First-principles data

1. sodium copper zirconium selenide (Na2Cu2ZrSe4) (C2/m, #12): DFT (r2SCAN) plasma frequency 0.45 eV, rms Fermi velocity 1.87 ×10⁵ m/s, resistivity times mean free path 495 ×10⁻¹⁶ Ω m², lowest plasma frequency 0.25 eV, highest plasma frequency 0.65 eV, resistivity times mean free path along best axis 262 ×10⁻¹⁶ Ω m²
2. Hf-Zr compound Hf5Zr3 (Pmm2, #25): DFT (r2SCAN) plasma frequency 3.82 eV, rms Fermi velocity 4.41 ×10⁵ m/s, resistivity times mean free path 15.5 ×10⁻¹⁶ Ω m², lowest plasma frequency 3.41 eV, highest plasma frequency 4.07 eV, resistivity times mean free path along best axis 12.7 ×10⁻¹⁶ Ω m²
3. magnesium platinum antimonide (MgPt6Sb) (P4/mmm, #123): DFT (r2SCAN) plasma frequency 3.31 eV, rms Fermi velocity 3.62 ×10⁵ m/s, resistivity times mean free path 18.2 ×10⁻¹⁶ Ω m², lowest plasma frequency 3.24 eV, highest plasma frequency 3.35 eV, resistivity times mean free path along best axis 17.7 ×10⁻¹⁶ Ω m²
4. cesium mercury bromide (CsHgBr3) (Pm-3m, #221): r²SCAN+rVV10 plasma frequency 1.40 eV, rms Fermi velocity 3.82 ×10⁵ m/s, resistivity times mean free path 127 ×10⁻¹⁶ Ω m²
5. GdRuB2 (Pnma): DFT (r2SCAN) plasma frequency 2.59 eV, rms Fermi velocity 2.40 ×10⁵ m/s, resistivity times mean free path 19.1 ×10⁻¹⁶ Ω m², lowest plasma frequency 1.98 eV, highest plasma frequency 3.10 eV, resistivity times mean free path along best axis 13.3 ×10⁻¹⁶ Ω m²
6. Ba-Cu-Ga compound BaCu5Ga7 (Imm2, #44): DFT (r2SCAN) plasma frequency 4.99 eV, rms Fermi velocity 7.59 ×10⁵ m/s, resistivity times mean free path 15.9 ×10⁻¹⁶ Ω m², lowest plasma frequency 4.86 eV, highest plasma frequency 5.25 eV, resistivity times mean free path along best axis 14.1 ×10⁻¹⁶ Ω m²
7. lutetium iron silicide (LuFe2Si2) (I4/mmm, #139): DFT (r2SCAN) plasma frequency 4.18 eV, rms Fermi velocity 5.83 ×10⁵ m/s, resistivity times mean free path 18.7 ×10⁻¹⁶ Ω m², lowest plasma frequency 3.62 eV, highest plasma frequency 5.12 eV, resistivity times mean free path along best axis 14.1 ×10⁻¹⁶ Ω m²
8. magnesium cobalt boride (Mg2CoB6) (Pbam, #55): DFT (r2SCAN) plasma frequency 2.32 eV, rms Fermi velocity 3.13 ×10⁵ m/s, resistivity times mean free path 32.6 ×10⁻¹⁶ Ω m², lowest plasma frequency 1.57 eV, highest plasma frequency 3.22 eV, resistivity times mean free path along best axis 18.7 ×10⁻¹⁶ Ω m²